compound  symmetry  system  functional  remark  result
clean NiSi(010) (Pnma setting, b the shortest axis)  -  C atom (bonded to 2 C and F; one of 2 alike) of intact adsorbed hexafluorobutadiene, coverage 0.89 per nm²  PBEsol ΔSCF on r²SCAN+rVV10 geometries  not checked against measurements; the thin slab distorts; the surface is metastable, as it has a lower form; at best metastable, as a reacted form is lower  core-level C 1s binding-energy shift (relative to C bonded to 2 C and F in gaseous C4F6, after adding the adsorbate-free surface's work function) -2.88 eV
the gas-phase reaction AlF → Al + F  -  -  a collision-limit estimate on ωB97M-V//PBE0-D3(BJ)  not checked against measurements  log10 of an upper bound on the high-pressure rate constant in s⁻¹ at 200 °C -59.4; log10 of an upper bound on the high-pressure rate constant in s⁻¹ at 300 °C -46.2; log10 of an upper bound on the high-pressure rate constant in s⁻¹ at 400 °C -37.0
a parallel bilayer of GaS on H-MoTe2 in AbA CaaC stacking  -  sites lettered from the bottom, anions in capitals, strained to a common lattice  HSE06-D3(BJ) on r²SCAN+rVV10 geometries  not checked against measurements  electrostatic potential offset between vacuum plateaus (top minus bottom) 57.2 mV
In-Ga-Zn oxide (amorphous, 2:1:1 metal atomic ratio)  -  O atom (neighbours Zn at 1.93 Å (which has 4 O), In at 2.13 Å (5 O), In at 2.22 Å (6 O), In at 2.61 Å (5 O); 2.62 Å from the defect) at an O vacancy (charge +1; the missing O was bonded to 2 In and 2 Zn; nearest metals Zn at 1.8 Å, Zn at 1.9 Å, In at 2.0 Å, In at 2.4 Å and Ga at 3.7 Å)  LAK on r²SCAN geometries  not checked against measurements; a learned potential made the glass; it may ionize in a larger cell; this form is never the stable one in HSE06  ¹⁷O isotropic hyperfine coupling constant -92.0 MHz; smallest-magnitude principal value of the ¹⁷O hyperfine tensor -81.0 MHz; principal value of A(¹⁷O) with the second-largest magnitude -81.0 MHz; largest-magnitude principal value of the ¹⁷O hyperfine tensor -113 MHz
β-Ga2O3  C2/m  N on O's site, charge 0, spin 1/2, on the O site with 3 Ga at a mean 1.87 Å, about Cs symmetry, nucleus: O with 3 Ga at 1.84 to 1.95 Å, 2.95 Å from the atom with the most spin  DD-PBE0 on HSE06 geometries  -  Fermi contact hyperfine coupling a_iso of ¹⁷O -4.66 MHz; ¹⁷O axial hyperfine parameter b with A∥ = a + 2b -4.19 MHz; C_Q(¹⁷O) 6.27 MHz; site spin magnetisation (Voronoi-cell integration) 0.023 electrons
pseudomorphic Rh on Ir(100)  -  -  rev-vdW-DF2  the same calculation in r2SCAN+rVV10 missed its lab check on wetting  formation energy per atom of monolayer 1 relative to the unstrained bulk metal (negative = wetting) -0.28 eV; incremental formation energy per atom of layer 2 vs. unstrained bulk metal 0.06 eV; incremental formation energy per atom of layer 3 vs. unstrained bulk metal 0.01 eV; Δγ = (E_ML/sub − E_sub − N E_bulk)/A -0.59 J/m2; per-atom atomization energy of the first adsorbed monolayer, to free atoms and the bare substrate 6.39 eV; energy change per atom on swapping the first monolayer with the substrate's outermost layer 0.28 eV
amorphous Si3N4 surface with 4.3 F/nm² and 4.3 NH/nm²  -  etch step (*N)2SiF2 + HF(g) → (*N)SiF3 + *NH (HF breaking the Si-N back bond; once the site has reacted with 1 HF), at the Si that starts bonded to F at 1.58, F at 1.58, N at 1.72 and N at 1.74 Å, whose 1.72 Å bond breaks, 1.16 nm² cell  RPBE//r²SCAN+rVV10  not checked against measurements; one patch of a glass that a learned potential made; one site of one small amorphous model; the surface is metastable, as it has a lower form  reactant adsorption energy (negative if bound) -0.15 eV; E(product) − E(separated reactants) at the best site found -1.20 eV
amorphous Ta2O5 with 4.7 OH per nm²  -  reaction C2H3O2* + H2O → AcOH + OH* at a full inhibitor layer of acetic acid (bound by AcOH + OH* → C2H3O2* + H2O; 3.9 per nm²), 1.27 nm² cell  r²SCAN+rVV10  one patch of a glass that a learned potential made; the reference surface relaxed to a lower form; the slab has a lower form  q_Bader of the reacting Ta atom at the transition state 3.08 e; q_Bader of the reacting C atom at the transition state 1.68 e; q_Bader of the reacting H atom at the transition state 0.65 e
hexagonal gallium nitride  P6_3mc  wurtzite structure, in shear on (11-20) along [0001], other stresses relaxed  HSE06 on r²SCAN geometries  past the first instability in r2SCAN; on a coarse k-mesh that may miss the band edges  bandgap at the r2SCAN peak stress 1.29 eV
cubic gallium phosphide  F-43m  Be_Ga at the (110) APB, after sliding sideways from the ideal structure, charge -1, relative to its site in the bulk  r²SCAN (VASP)  not checked against measurements  segregation energy at a site with 3 phosphorus and 1 gallium neighbours, 0.9 Å from the fault centre 0.302 eV; E_site at d = 2.9 Å from the fault center (next to 4 P) 0.021 eV; E_site at d = 4.9 Å from the fault center (next to 4 P) -0.006 eV; E_site at d = 6.8 Å from the fault center (next to 4 P) 0.023 eV
free-standing (100) film of 2 cation layers cut from body-centred tetragonal (P42/mnm) ZnO  -  indexed on a 5.5 × 5.5 × 3.3 Å cell, bare  r²SCAN+rVV10  not checked against measurements  effective co-ordination number of cation layer 1, counting inwards from each face and averaging the two 3.2
mixed H/F-terminated Si(110), made from the one-H-per-top-Si-atom surface by replacing 4.8 H per nm² with F  -  removal of one surface atom as SiF4(g), 1.25 nm² cell  HSE06//r²SCAN+rVV10  not checked against measurements; an upper bound  energy of removal at the most favourable site found, using surface ligands where any are needed 4.10 eV
interstitial hydrogen in the (101)[010] symmetrical tilt boundary of θ-phase CuAl2  -  4.34 solute atoms per nm²  LAK + Landauer transport  the same calculation in r2SCAN missed its lab check on pure metals' clean boundaries; a lower structure of the clean boundary exists  Δγ_GB (specific resistance change from the clean GB) 0.305 fΩ m²; area-normalized resistance 0.983 fΩ m²; ⟨R⟩, average electron reflection probability 48.5 %; area-normalized Landauer conductance 0.4934 ×10¹⁵ S/m²
amorphous InGaZnO4  -  O atom (neighbours Ga at 1.97 Å (which has 4 O), Zn at 2.04 Å (4 O), Zn at 2.09 Å (4 O), In at 2.17 Å (4 O); 3.3 Å from the defect) at an O vacancy holding one H (charge 0; as H on metal; the missing O was bonded to 2 In, 1 Ga and 1 Zn; nearest metals Ga at 2.1 Å, In at 2.2 Å, Zn at 2.3 Å, In at 2.3 Å and Zn at 3.3 Å)  r2SCAN  a learned potential made the glass; the structure isn't a minimum in HSE06; it may ionize in a larger cell; this form is never the stable one in HSE06  s-channel spin population in the atom's projector augmented-wave sphere 0.006 electrons; p contribution to the atom's net spin in its projector augmented-wave (PAW) sphere 0.044 electrons
Ge on In's site with added H near the interface of amorphous Al2O3 on bixbyite In2O3(001)  -  3.7 Å into the bixbyite In2O3 from interface 1  HSE06  one site in one model; not checked against measurements  H binding energy E_b (vs. free atom, E_F at the bixbyite In2O3 VBM, positive = bound) 4.74 eV; energy released on binding a free H atom with the Fermi level in the middle of the band gap of bixbyite In2O3 3.44 eV; binding energy relative to an isolated H atom with the Fermi level at the conduction band minimum of bixbyite In2O3 (positive = bound) 2.14 eV
gaseous ZrCl3(OPh)  -  -  PBE0-D3(BJ)  -  distance from the central Zr to the ligand Cl atom 2.337 Å; distance from the central Zr to the ligand O atom 1.881 Å; intrinsic atomic orbital charge on the central Zr 1.37 e; net atomic charge of the central zirconium atom by Bader partitioning 2.45 e
near-interface V_O in a HfO2/SiO2/Si(001) heterostructure  -  0.3 Å into the Si from interface 1, the upper (001) face of Si against SiO2, total charge 0, reaction: Si-Si + H2O → Si-OH + H-Si  HISS + transition-state theory with a kT/h prefactor  one path at one site in one model; not checked against measurements  decadic logarithm of the forward rate constant in 1/s, corrected for zero-point energy, at 125 °C -29.8; decadic logarithm of the forward rate constant in 1/s, corrected for zero-point energy, at 400 °C -12.1; common logarithm of the zero-point-corrected back-reaction rate in s⁻¹ at 125 °C -9.7; common logarithm of the zero-point-corrected back-reaction rate in s⁻¹ at 400 °C -0.2
O vacancy in the vicinity of the a-InGaZnO4/a-SiO2 interface (model no. 2)  -  1.8 Å into the amorphous SiO2 from interface 1, total charge 0, reaction: Si-Si + H2O → Si-OH + H-Si  HISS  one path at one site in one model; the bonds that change differ from those named; may include a change elsewhere in the stack; more than one step, with one saddle converged; not checked against measurements  transition-state energy, E_TS, with the bare neutral site and H2O in the gas phase as the energy zero 0.20 eV
dissociation of adsorbed CCHCHO into adsorbed CCHCO and H on Co(0001)  -  -  RPBE//rev-vdW-DF2  not checked against measurements  reaction energy with each species adsorbed separately 0.23 eV
4H-silicon carbide  P6_3mc  Mg-for-Si substitution, 4H polytype, quasi-cubic (k) Si site, charge -2, no free-carrier scattering, 1e20 defects/cm³  PBEsol (partly with r²SCAN force constants) + T-matrix and Boltzmann transport  the same calculation in r2SCAN missed its lab check on dopants that give free carriers; the defect's scattering is probably a little low  phonon thermal conductivity normal to the c-axis at 300 K 304 W/mK; lattice contribution to the thermal conductivity in the c direction at 300 K 263 W/mK
orthorhombic antipolar HfO2 (space group No. 61, Pbca) containing magnesium on 3.12% of its cation sites and charge-balancing oxygen vacancies on 1.56% of its O sites  -  clamped to the polar phase's (111) plane at +1% biaxial strain, in its own lowest orientation, one quasi-random Hf31MgO63 cell  r²SCAN+rVV10  -  effective CN of Mg 5.9; average bond distance of Mg to its bonded neighbors 2.143 Å; effective CN of Hf 6.7; average bond distance of Hf to its bonded neighbors 2.139 Å; effective CN of O 3.4; average bond distance of O to its bonded neighbors 2.138 Å
H/Si(001)-(2×1), H-covered everywhere but the reaction site  -  reaction SiH4(g) → SiH3* + H* (dissociative adsorption; SiH3 goes to the Ge atom and H to the Si atom) at the two atoms of one dimer (bare Si and bare Ge), 2.36 nm² cell  transition-state theory on ωB97M-V//r²SCAN+rVV10 with a CCSD(T) cluster correction  r2SCAN+rVV10 missed its lab check on barriers  log10(rate/s⁻¹) per free site from the gas at 1 Torr, 400 °C 2.0; log10(rate/s⁻¹) per free site from the gas at 1 Torr, 600 °C 2.3; log10(rate/s⁻¹) per free site from the gas at 1 Torr, 800 °C 2.5; log10(rate/s⁻¹) per free site from the gas at 1 Torr, 1000 °C 2.7; log10 of the surface reaction rate constant in s⁻¹, starting from the adsorbed state, at 400 °C 9.3; log10 of the surface reaction rate constant in s⁻¹, starting from the adsorbed state, at 600 °C 9.9
hexagonal tantalum nitride  P-6m2  Ta diffusion via vacancies, self-diffusion  r2SCAN  -  defect relaxation volume in the ground state -4.2 Å3; V_rel (saddle point) -1.1 Å3
hydroxylated monoclinic ZrO2(-111), with 4.5 bridging OH per nm²  -  recoil ejection of OH from the surface, kick along the outward normal to the group OH as a whole, which has 2 O-Zr bonds to the surface and whose O lies 0.39 Å below the highest atom, 1.33 nm² cell at 0 K  r2SCAN  -  mean length of its O-Zr bonds to the surface (before the kick) 2.27 Å; O-H bond length within the group (before the kick) 0.97 Å; total Bader charge of the group before recoil -0.70 e; Bader effective charge of the struck oxygen atom before momentum transfer -1.30 e; average QTAIM charge of the Zr atoms directly bonded to it before the impulse 2.67 e
reaction of adsorbed BH3 with adsorbed Cl to give adsorbed BH2 and adsorbed HCl on Mo(110) pre-covered with 8.9 Cl atoms per nm²  -  1.12 nm² cell  harmonic transition-state theory on rev-vdW-DF2  this method missed its lab check on clean surfaces' barriers; the layer rearranges into a higher form than its reference, and a lower one may exist  log10 of the forward rate coefficient in s⁻¹ per surface site at 200 °C, for unit coverages of the reactants 2.3; log10 of the forward rate coefficient in s⁻¹ per surface site at 300 °C, for unit coverages of the reactants 4.3; log10 of the forward rate coefficient in s⁻¹ per surface site at 400 °C, for unit coverages of the reactants 5.7; common logarithm of the rate constant of the back reaction in s⁻¹ per site, at 300 °C and unit coverages 5.3
thermal ALD of Ru on Ru(0001) using (ethylbenzene)(1,3-cyclohexadiene)Ru(0) followed by H2O  -  doses: 10 Pa for 2 s then 100 Pa for 10 s, with 5 s purges, PhEt: ethylbenzene, chd: 1,3-cyclohexadiene  a mean-field microkinetic model on r²SCAN+rVV10//rev-vdW-DF2 (worse than guessing on published processes)  this model missed its lab check; the model has no sink for the precursor's carbon, so any that stays limits growth; near this end, the cycles swing, perhaps falsely, and their mean is taken  lower limit of the ALD temperature window (scanned from 50 to 400 °C) 375 °C
gas-phase reaction Mo(NEtMe)4 → Mo(NHMe)(NEtMe)3 + C2H4  -  -  ωB97M(2)//PBE0-D3(BJ)  not checked against measurements  298 K reaction enthalpy 92.2 kJ/mol
a 2-atom Ag cluster on α-cristobalite SiO2(101) with 4.9 single silanols per nm²  -  lowest form found, unreacted with the surface  r²SCAN+rVV10  this method missed its lab check  binding energy per atom relative to isolated adatoms (positive = bound) 0.95 eV; E_(N−1) + E_1 − E_N (adsorbed clusters and isolated adatom) 1.90 eV; E_form per atom (vs. bulk metal) 1.81 eV; binding energy per atom relative to free atoms (positive = bound) 1.36 eV
hexagonal aluminum nitride  P6_3mc  wurtzite structure, in compression along [10-10], other stresses relaxed  r2SCAN  -  ε_trans (⊥ load, ⊥ [-12-10]) at ε_axial = −0.8% 0.1 %; ε_trans (⊥ load, ⊥ [-12-10]) at ε_axial = −2% 0.4 %; ε_trans (⊥ load, ⊥ [-12-10]) at ε_axial = −4% 0.6 %; ε_trans (⊥ load, ⊥ [-12-10]) at ε_axial = −6% 0.8 %; ε_trans (⊥ load, ⊥ [-12-10]) at ε_axial = −8% 1.0 %; ε_trans (⊥ load, ⊥ [-12-10]) at ε_axial = −10% 0.9 %
w-AlN with 25% B on the cation sublattice, ordered as complete columns parallel to c  -  stress-free, Al36B12N48 cell  r2SCAN  not checked against measurements  lattice parameter a 2.982 Å; c-axis lattice constant 4.765 Å
8-formula-unit perovskite SrHfO3 cell containing 2 Y in place of Sr and 1 vacant Sr site  -  lowest arrangement found, stress-free, space group Pm, pseudocubic axes a ≤ b ≤ c, single domain at 0 K and fixed strain  LDA  the same calculation in r2SCAN+rVV10 missed its lab check  average total (electronic + ionic) dielectric constant 23.5; total (electronic + ionic) dielectric constant along a 26.0; ε_b(0) 22.8; static k value in the c direction 21.6
dissociative electron attachment to gas-phase GeCl2(py) yielding GeCl2⁻ and pyridine  -  py: pyridine  ωB97M-V//ωB97X-D3(BJ)  not checked against measurements  reaction threshold energy from thermochemistry at 0 K -0.46 eV